Simulation summary

According to r2SCAN+rVV10, the (001) surface of BaSrI4 (#10) has an ionization potential (IP) of 7.02 eV.
At the r²SCAN level, the (001) surface of Ca2Pb2YInTe6 (C2/m) shows an ionization potential (IP) of 3.85 eV.